Computed values

Q: What does r2SCAN+rVV10 give for scandium-doped wurtzite ZnO (12.5% of the cation sites) with 6.25% compensating cation vacancies (stress-free, one quasi-random Zn39Sc6O48 cell) (remark: not checked against measurements)?
A: The k_t² is 16.5 %.

Q: What does DFT (r2SCAN) give for wurtzite GaN co-doped with Ca (4.17% of cation sites) and Sn (4.17% of cation sites) (stress-free, one quasi-random Ga44Ca2Sn2N48 cell) (remark: not checked against measurements)?
A: The k_t² is 1.9 %.

Task: estimate the DFT (r2SCAN) result for wurtzite GaN co-doped with Zn (12.5% of cation sites) and Ge (12.5% of cation sites) (stress-free, one quasi-random Ga36Zn6Ge6N48 cell) (remark: not checked against measurements).
Answer: k_t² 1.1 %

Task: estimate the r2SCAN+rVV10 result for wurtzite GaN doped with 33.3% Lu on the cation sites ((0001) film at +2% biaxial strain, one quasi-random Ga32Lu16N48 cell) (remark: not checked against measurements).
Answer: k_t² 17.4 %

Task: estimate the hybrid DFT (HSE06) result for wurtzite GaN doped with 4.17% Cr on the cation sites (stress-free, one quasi-random Ga46Cr2N48 cell) (remark: not checked against measurements).
Answer: k_t² 2.0 %